* wurtzite Al0.67Sc0.33N with Zn on 8.33% of the cation sites and Ti on 8.33% of the cation sites, stress-free, one quasi-random Al24Sc16Ti4Zn4N48 cell: r2SCAN+rVV10 (remark: this method missed its lab check; functionals disagree widely) thickness coupling coefficient kt² 28.4 %
* the gas-phase reaction Ti(NH2)4 → Ti(NH2)3 + NH2: a collision-limit estimate on PBE0-D3(BJ) (remark: not checked against measurements) maximum possible log10 k∞ at 200 °C, k∞ in s⁻¹ -19.5, maximum possible log10 k∞ at 300 °C, k∞ in s⁻¹ -13.0, maximum possible log10 k∞ at 400 °C, k∞ in s⁻¹ -8.4
* NiAl [Pm-3m], step along [1-10] on the (110) surface, unreconstructed, one layer high, from the vicinal (5 5 -1) surface with terraces 14.3 Å wide, lowest-energy edge termination in PBEsol at midway chemical potentials, whose least coordinated atom is Al with 7 neighbours, with 0.5 more Al atoms per period than the crystal and its terraces would have, for the Al atom with 7 neighbours within 2.98 Å: PBEsol z − z$_{bulk}$ (z along the outward normal of the vicinal surface) -0.11 Å, average relative bond-length change Δd/d$_{bulk}$ -1.4 %
* CaF2-type cobalt disilicide, Co-site Sb (Sb$_{Co}$): r2SCAN (remark: not checked against measurements) principal value of the isotropic elastic dipole tensor, P (positive = expansive) 25.5 eV